Computed values

Crystal & Symmetry & System & Theory & Remark & Result \\
\hline
BaPbHfNbO6 & F-43m & - & PBEsol & - & average volume per atom 14 Å³ per atom \\
Co$_{3}$IrAl$_{3}$Ga & No. 47 & - & PBEsol & - & D(E) averaged from about 0.4 eV below to about 0.4 eV above E$_{F}$ 0.463 states/eV per atom; spin polarization around the Fermi energy 3.09 %; VRH shear modulus G 110.2 GPa; polycrystalline Young's modulus (Hill) 280.8 GPa; Γ-point frequency of the computational cell's topmost phonon branch 411.6 cm^-1; maximum atom-resolved spin moment 0.141 Bohr magnetons \\
SrCaPb & No. 62 & - & mBJ & - & calculated max. energy gap near E$_{F}$ 0.615 eV; calculated energy gap between occupied and unoccupied states 0.615 eV \\
Mo$_{2}$AsS$_{2}$ & No. 2 & neutral antisite S on the As sublattice (SAs), 30-atom cell, from the pure elements & HSE06 & doubtful: it includes the strain energy of another functional's geometry & formation energy E$_{f}$ -0.6 eV \\
RbTe & No. 189 & P on the Te site (PTe) (site 2 of 2), 1 in 18 & r²SCAN & doubtful: the moment doesn't fit the electron count, so bands are partly filled on this k-mesh & net spin magnetization integrated over the cell 2 Bohr magnetons; maximum atom-resolved spin moment 0.718 Bohr magnetons \\
La$_{3}$Se$_{2}$S & No. 164 & neutral vacancy on the La sublattice (VLa) (next to 6 Se), 24-atom cell, from the pure elements & r²SCAN & - & formation energy E$_{f}$ 1.8 eV \\
MgSnC$_{2}$O$_{6}$ & No. 148 & Ga on the C site (GaC), 1 in 14 & AM05 & - & calculated max. energy gap near E$_{F}$ 3.256 eV; calculated energy gap between occupied and unoccupied states 0.000 eV \\
CsInVCl6 & P312 & (11-20) surface, 6.5 Å film & r²SCAN & not the ground state & net spin moment 0.3 μ_B/atom \\
Au$_{3}$Ag$_{2}$In$_{2}$ & No. 12 & (100) slab, 9.2 Å film & LDA & - & D(E) averaged from about 0.2 eV below to about 0.2 eV above E$_{F}$ 0.304 states/eV per atom \\
TaFe$_{2}$Pt & No. 119 & (100) slab, 5.6 Å film & HSE06 & - & D(E) averaged from about 0.2 eV below to about 0.2 eV above E$_{F}$ 0.526 states/eV per atom; spin polarization around the Fermi energy -23.49 %; maximum atom-resolved spin moment 3.294 Bohr magnetons \\
VNi6In & P4/mmm & neutral In vacancy, 32-atom cell & r²SCAN+rVV10 & - & D(E) averaged from about 0.4 eV below to about 0.4 eV above E$_{F}$ 0.860 states/eV per atom \\
Ta$_{6}$WC$_{7}$ & No. 2 & neutral interstitial H ($\mathrm{H_{i}}$), 42-atom cell & HSE06 & - & D(E) averaged from about 0.4 eV below to about 0.4 eV above E$_{F}$ 0.268 states/eV per atom \\
TaRu$_{5}$Si$_{4}$ & - & slab cut parallel to the (101) plane, about 9 Å thick (on the ordered crystal's own axes), with Ir for the outermost Ru & HSE06 & - & D(E) averaged from about 0.2 eV below to about 0.2 eV above E$_{F}$ 0.225 states/eV per atom \\
hP16-WB3 & P63/mmc & O substituting for B, 1 in 36 & r²SCAN & - & a-axis lattice constant 5.222 Å; c-axis length 6.273 Å; change in average atomic volume 0.816 % \\
NbV4Mn5 & P4/mmm & (101) surface, 8.5 Å film & HSE06 & doubtful: it includes the strain energy of another functional's geometry & surface energy 3.8 J/m² \\
ordered Hf$_{0.5}$Zr$_{0.25}$Ti$_{0.25}$N & No. 156 & - & rev-vdW-DF2 & - & D(E) averaged from about 0.2 eV below to about 0.2 eV above E$_{F}$ 0.288 states/eV per atom \\
Ti$_{6}$N$_{2}$O & No. 162 & (10$\bar{1}$0) slab, 8.9 Å film & HISS & - & D(E) averaged from about 0.2 eV below to about 0.2 eV above E$_{F}$ 0.370 states/eV per atom \\
TiRuSi & No. 62 & - & MS0 & doubtful: it includes the strain energy of another functional's geometry & formation enthalpy -0.8 eV per atom \\
lutetium sesquitelluride (Lu$_{2}$Te$_{3}$) & No. 70 & (001) slab, 6.3 Å film & HSE06 & - & surface energy 0.4 J/m² \\
Ti4Ru5Al & P4/mmm & - & vdW-DF3-opt1 & doubtful: it includes the strain energy of another functional's geometry & formation enthalpy -0.8 eV per atom \\
ordered YSc$_{1.5}$Al$_{0.5}$N$_{3}$ & No. 6 & neutral vacancy on the Y sublattice (VY) (site 1 of 2), 24-atom cell, from the pure elements & r²SCAN & - & formation energy E$_{f}$ 8.9 eV \\
Rh$_{2}$Co & No. 164 & (10$\bar{1}$0) slab, 4.6 Å film & PBEsol+DMFT & - & largest persistent d-electron local moment in the paramagnet 1.474 Bohr magnetons; largest unscreened (instantaneous) d-shell local moment 1.857 Bohr magnetons; quasiparticle mass enhancement factor m*/m$_{b}$ 2.423 \\
ordered LaCu$_{4}$Al$_{0.5}$In$_{0.5}$ & No. 71 & - & SevenNet-0 (machine-learned potential) & - & transverse elastic wave velocity in the polycrystal 1.920 km/s; θ$_{D}$ from the mean sound velocity 249.7 K \\
Zr$_{2}$Cu$_{2}$Zn & No. 127 & neutral vacancy on the Zr sublattice (VZr), 30-atom cell, from the pure elements & r²SCAN & - & formation energy E$_{f}$ 2.8 eV \\